Simulation summary

formula & space group & theory & energy relative to competing phases [meV/atom] \\
\hline
Na2BiCu4O8 & #72 & DFT-r2SCAN & 38 \\